First-principles data

With DFT-LDA, we obtain for a (1 0 0)-oriented surface of Cu8In (#139) (7.8 Å film) (remark: doubtful) a D(E) averaged from about 0.2 eV below to about 0.2 eV above EF of 0.278 states/eV per atom.
With r²SCAN, we obtain for Y4ScAs5 (#87) a volume per atom of 24 A^3/atom.
With TM, we obtain for a neutral vacancy on the niobium sublattice (site 1 of 2) in a sheet of SnTiNb2S8 (36-atom cell, from the pure elements) (remark: doubtful: it includes the strain energy of another functional's geometry) a formation energy E_f of 4.0 eV.
Calculations on Mg2SnGeN4 (Pc) with DFT-LDA (remark: doubtful: it includes the strain energy of another functional's geometry) yield a formation energy from the elements of -0.8 eV atom⁻¹.
Calculations on the (11-20) surface of RbGaSbH (P3m1) (4.4 Å film) with HISS yield a conduction band minimum below the vacuum level of 2.4 eV.
With PET-OMat-S (machine-learned potential), we obtain for a niobium dopant on a platinum site (next to 3 Se and 3 Te) in ordered PtSe1.2Te0.8 (#164) (1 in 20) (remark: doubtful: it includes the strain energy of another functional's geometry) a ΔE_sub of 0.2 eV.
Calculations on W3CrB4 (#1) with r²SCAN yield a D(E) averaged from about 0.4 eV below to about 0.4 eV above EF of 0.418 states/eV per atom.
With PET-OMAD-S (machine-learned potential), we obtain for a (0 1 0)-oriented surface of Ba2In2Bi2P (#12) (10.8 Å film) an E_surf of 0.6 J/m².
Calculations on a two-dimensional crystal of BiAsSe3 (#160) (1 layer) with r2SCAN+rVV10 yield a mean distance to the closest neighbouring atom of 2.757 Å, a thickness between the outermost atoms of 6.757 Å and a cell parameter a of 3.939 Å.
Calculations on IrCo2Pt (#129) with r²SCAN yield a magnetization M of 1.2 μB/atom.
With PBEsol+SOC, we obtain for TiVO4 (P21/m) a magnetization M of 0.2 μB/atom.
Calculations on Cd substituting for Au in Nb2AuC (R-3m) (1 in 7) with MS-PBEl yield a D(E) averaged from about 0.4 eV below to about 0.4 eV above EF of 0.517 states/eV per atom.
Calculations on CdSnZn2Te4 (#12) with r²SCAN yield a cell parameter a of 14.07 Å, a unit-cell parameter b of 4.217 Å, a unit-cell edge length c of 7.263 Å, a crystal density of 6.826 g/cm^3, a mean distance to the closest neighbouring atom of 2.918 Å and an angle between the a and c axes of the conventional cell of 100.0 degrees.
Calculations on a (1 0 0)-oriented surface of CsAlTe2 (#15) (11.1 Å film) with GGA-PBEsol yield a VBM depth below vacuum of 4.5 eV.
With HSE, we obtain for a two-dimensional crystal of GeTiSe3 (#148) (2 layers) a conduction band minimum below the vacuum level of 4.8 eV.
With vdW-DF3-opt1, we obtain for a (1 1 0)-oriented surface of MgTaIr2 (#123) (6.3 Å film) (remark: doubtful: it includes the strain energy of another functional's geometry) an E_surf of 2.4 J/m².
With r²SCAN, we obtain for a nitrogen dopant on an oxygen site (next to 1 Fe) in Sr2FeO3Cl (#129) (8.33% N) a cell parameter a of 3.934 Å, a unit-cell edge length c of 14.37 Å, a mean dopant–nearest-neighbour distance of 1.760 Å and a ΔV/V (per-atom volumes) of -0.079 %.
Calculations on a (1 0 0)-oriented surface of LaRh2SbAs (#129) (6.6 Å film) with r²SCAN yield a mean distance to the closest neighbouring atom of 2.616 Å, a slab thickness between the outermost nuclei of 4.873 Å and a shortest interatomic distance d_min of 2.349 Å.
Calculations on GdBiO3 (Cm) with r²SCAN yield a formation energy from the elements of -2.5 eV atom⁻¹.
Calculations on a (0 0 1)-oriented surface of ordered Si0.5Sn0.5 (#95) (11.9 Å film, hydrogen-capped) with WC yield a VBM depth below vacuum of 4.8 eV.
Calculations on a (1 0 1)-oriented surface of Sc5RhIn4 (#123) (12.5 Å film) with HSE (remark: doubtful) yield a near-EF spin polarization of -4.75 %.
With SevenNet-l3i5 (machine-learned potential), we obtain for Sc3CuZn3Si2 (#189) a volume per atom of 16 A^3/atom.
With r²SCAN, we obtain for a (1 0 0)-oriented surface of CdZn2SeTe2 (#119) (4.3 Å film) a theoretical smallest direct gap of 2.176 eV.
With PET-OMat-S (machine-learned potential), we obtain for Ba2SrZn2Ga2 (#166) a volume per atom of 34 A^3/atom.
Calculations on ordered InTe0.125S0.25Se0.625 (#6) with DFT-LDA yield a theoretical band-gap energy of 0.3 eV.
With r²SCAN, we obtain for Mg3ZnCd2Se3Te3 (#8) a Debye temperature (elastic) of 207.9 K.
Calculations on Zn substituting for Al (next to 8 Al and 4 Nb) in Ti2NbAl5 (I4/mmm) (1 in 25) with HSE yield a D(E) averaged from about 0.4 eV below to about 0.4 eV above EF of 0.404 states/eV per atom.
With r²SCAN, we obtain for a manganese dopant on a cobalt site in Co2Pd9Au (#123) (1 in 8) (remark: doubtful: it includes the strain energy of another functional's geometry) a ΔE_sub of -1.7 eV.
With GGA-PBEsol, we obtain for Y3MnAl3Ge2 (#189) a D(E) averaged from about 0.4 eV below to about 0.4 eV above EF of 0.515 states/eV per atom, a near-EF spin polarization of -47.62 %, a maximum local spin moment of 1.930 Bohr magnetons, a magnetocrystalline anisotropy K per atom (K > 0 for an easy axis) of -0.030 meV per atom, a MAE density (easy axis if positive) of -0.255 MJ/m³ and an orbital magnetic moment μL of the most magnetic species of 0.044 Bohr magnetons.
With r2SCAN+SOC, we obtain for a (1 0 0)-oriented surface of Pt2Pd3Zn2 (#12) (13.1 Å film) a work function Φ of 4.8 eV.
Calculations on a neutral chlorine interstitial in RbMgBiCl6 (#149) (27-atom cell, from the pure elements) with GGA-PBEsol yield a formation energy E_f of 1.0 eV.
With rVV10, we obtain for a (11-20)-oriented surface of KZnP (#194) (4.0 Å film) an E_surf of 0.6 J/m².